DFT results

[Boltzmann equation in r2SCAN+rVV10] orthorhombic SnGaZnAs3 [P2221, no. 17]: max-to-min anisotropy ratio of the phonon thermal conductivity at 300 K from r²SCAN BTE calculations = 1.24, lattice thermal conductivity along the least conductive direction at 300 K (BTE, r2SCAN) = 14.50 W m⁻¹ K⁻¹, average phonon linewidth-to-frequency ratio at 300 K from the Boltzmann transport equation with r2SCAN = 0.90 %, direction-averaged lattice thermal conductivity κ_L at 300 K from dispersion-corrected r2SCAN = 16.7 W m⁻¹ K⁻¹
[Boltzmann equation in r2SCAN+rVV10] monoclinic In2AgNaSe4 [P2/c, no. 13]: max-to-min anisotropy ratio of the phonon thermal conductivity at 300 K from r²SCAN BTE calculations = 1.44, lattice thermal conductivity along the least conductive direction at 300 K (BTE, r2SCAN) = 0.69 W m⁻¹ K⁻¹, average phonon linewidth-to-frequency ratio at 300 K from the Boltzmann transport equation with r2SCAN = 6.69 %, average κ_L at 300 K (BTE, r2SCAN) = 0.88 W m⁻¹ K⁻¹
[Boltzmann equation in r2SCAN+rVV10] AuAlSnTe4 [Imma] (remark: without scattering by electrons; metallic, and in good metals electrons carry most of the heat; the lattice part leaves out scattering by electrons, so may be too high): max-to-min anisotropy ratio of the phonon thermal conductivity at 300 K from r²SCAN BTE calculations = 2.25, lattice thermal conductivity along the least conductive direction at 300 K (BTE, r2SCAN) = 0.39 W m⁻¹ K⁻¹, average κ_L at 300 K (BTE, r2SCAN) = 0.65 W m⁻¹ K⁻¹